r²SCAN run on NiRh2Zn [I-4m2, tetragonal] finished: mean ε2 over 800–2500 nm (interband only, no Drude term) = 66
r2SCAN+rVV10 run on YZrSb [P4/nmm, tetragonal] finished: mean ε2 over 800–2500 nm (interband only, no Drude term) = 23
r²SCAN run on Ca3GaAlSn2 [Imm2, orthorhombic] finished: mean ε2 over 800–2500 nm (interband only, no Drude term) = 8.8
r²SCAN run on ScWB3 [Cmcm, orthorhombic] finished: mean ε2 over 800–2500 nm (interband only, no Drude term) = 34
r²SCAN run on Hf3RhPd2Al3 [P-62m, hexagonal] finished: mean ε2 over 800–2500 nm (interband only, no Drude term) = 26
r²SCAN run on Co2AuZn3 [Cmmm, orthorhombic] finished: mean ε2 over 800–2500 nm (interband only, no Drude term) = 20
r²SCAN run on ScRhAl5 [P4/mmm, tetragonal] finished: mean ε2 over 800–2500 nm (interband only, no Drude term) = 19
r²SCAN run on LaAu2As2 [I4/mmm, tetragonal] finished: mean ε2 over 800–2500 nm (interband only, no Drude term) = 22
r²SCAN run on BaMg7Ag5 [Imm2, orthorhombic] finished: mean ε2 over 800–2500 nm (interband only, no Drude term) = 51
r²SCAN run on Zr3N [R-3c, rhombohedral] finished: mean ε2 over 800–2500 nm (interband only, no Drude term) = 30
r²SCAN run on HfTi3Al3 [P6_3/m, hexagonal] finished: mean ε2 over 800–2500 nm (interband only, no Drude term) = 40
r²SCAN run on Fe2IrPt [P4/mmm, tetragonal] finished: mean ε2 over 800–2500 nm (interband only, no Drude term) = 36
r²SCAN run on Sc5CoAl4 [P4/mmm] finished: mean ε2 over 800–2500 nm (interband only, no Drude term) = 24
r²SCAN run on Nb2VB2 [P4/mbm, tetragonal] finished: mean ε2 over 800–2500 nm (interband only, no Drude term) = 39
r²SCAN run on CaYGa4 [I-4m2, tetragonal] finished: mean ε2 over 800–2500 nm (interband only, no Drude term) = 16
r²SCAN run on Sr2Au3 [R-3m, rhombohedral] finished: mean ε2 over 800–2500 nm (interband only, no Drude term) = 25
r²SCAN run on Ca2NiSi2 [C2/m, monoclinic] finished: mean ε2 over 800–2500 nm (interband only, no Drude term) = 17
r²SCAN run on Ca2Zn12Al5 [R-3m, rhombohedral] finished: mean ε2 over 800–2500 nm (interband only, no Drude term) = 66
r²SCAN run on Ti5Ta5Ge6 [Amm2, orthorhombic] finished: mean ε2 over 800–2500 nm (interband only, no Drude term) = 34
r²SCAN run on Sc6Sb2Te3Se [C2/m, monoclinic] finished: mean ε2 over 800–2500 nm (interband only, no Drude term) = 15
r²SCAN run on LaCoNiGe2 [I-4m2, tetragonal] finished: mean ε2 over 800–2500 nm (interband only, no Drude term) = 19
r²SCAN run on TiTaMnCo [P4mm, tetragonal] finished: mean ε2 over 800–2500 nm (interband only, no Drude term) = 18
r²SCAN run on WMo2 [Cmmm, orthorhombic] finished: mean ε2 over 800–2500 nm (interband only, no Drude term) = 27
r²SCAN run on Y2Cu4P5 [I4/mmm, tetragonal] finished: mean ε2 over 800–2500 nm (interband only, no Drude term) = 25
r²SCAN run on iridium disulphide (IrS2) [C2/m, monoclinic] finished: mean ε2 over 800–2500 nm (interband only, no Drude term) = 12
r²SCAN run on LaCu2GeSi [I4mm, tetragonal] finished: mean ε2 over 800–2500 nm (interband only, no Drude term) = 18
r²SCAN run on SrAgSn3 [I4mm, tetragonal] finished: mean ε2 over 800–2500 nm (interband only, no Drude term) = 27
r²SCAN run on Nb7B6C3 [Cmmm] finished: mean ε2 over 800–2500 nm (interband only, no Drude term) = 36
r²SCAN run on ZrTiSbAs [P6_3mc, hexagonal] finished: mean ε2 over 800–2500 nm (interband only, no Drude term) = 33
r²SCAN run on CaY2Zn4Si4 [Immm, orthorhombic] finished: mean ε2 over 800–2500 nm (interband only, no Drude term) = 20
r²SCAN run on HfMnNi6 [P4/mmm] finished: mean ε2 over 800–2500 nm (interband only, no Drude term) = 37
r²SCAN run on PdPt6Zn [P4/mmm, tetragonal] finished: mean ε2 over 800–2500 nm (interband only, no Drude term) = 61